Within r2SCAN, HoCd3 (Cmcm) is found to have a plasma energy ħω_p along a of 4.0 eV, a ħω_p,b of 4.7 eV and a Drude plasma energy ħω_p in the c direction of 5.5 eV. Na3B3O4(OH)4 (Cc) was studied in r2SCAN, where its wavenumber of the highest-lying longitudinal polar phonon equals 3456 1/cm. YMoB4 (Pbam) (at 300 K) was studied in r2SCAN, where its κ_L equals 44 W/m·K, its phonon thermal conductivity of the isotopically pure crystal equals 47 W/m·K, its lattice thermal conductivity κ_L for 100 nm grains equals 14 W/m·K, its phonon thermal diffusivity D_ph equals 17 mm²/s, its constant-volume heat capacity equals 2.55 MJ/(m³ K) and its heat-capacity-weighted mean anharmonic linewidth relative to frequency (%) equals 0.39. orthorhombic Ru₂Ge₃ was studied in r2SCAN + spin-orbit coupling (remark: The undoped crystal's own electrons and holes change the coefficient by 10 μV/K or more up to 10¹⁸ per cm³ at 600 K and up to 10¹⁹ at 900 K, and the second set's often at heavier doping and lower temperature too. Those values hang on the gap, and on giving electrons and holes the same relaxation time. In the DFT code and without spin-orbit coupling, HSE06 gives these bands a gap of 0.87 eV), where its undoped thermopower at 300 K with ∇T along a equals 696 uV/K, its undoped thermopower at 600 K with ∇T along a equals 356 uV/K, its undoped thermopower at 900 K with ∇T along a equals 240 uV/K, its undoped b-axis Seebeck coefficient at 300 K equals 900 uV/K, its undoped b-axis Seebeck coefficient at 600 K equals 482 uV/K and its undoped b-axis Seebeck coefficient at 900 K equals 341 uV/K. MnSc₂Se₄ (C2/m) (at T = 600 K) was studied in r2SCAN, where its a-axis phonon thermal conductivity κ_ph equals 1.1 W/m·K, its κ_L,b equals 1.9 W/m·K and its κ_L,c equals 1.4 W/m·K. α-CuGaO₂ was studied in r2SCAN, where its static dielectric constant equals 9.8. Bi4O7 (P-1) (at 300 K) was studied in r2SCAN, where its lattice thermal conductivity κ_L of an individual 100 nm crystallite along the a axis equals 0.92 W/m·K, its κ_L along b in a single 100 nm grain equals 0.85 W/m·K and its c-axis lattice thermal conductivity of a single 100 nm grain equals 1.2 W/m·K. Within r2SCAN, CuWO4 (P-1) is found to have a Cu phonon band center of 212 1/cm, a W phonon band center of 197 1/cm and an O phonon band center of 471 1/cm.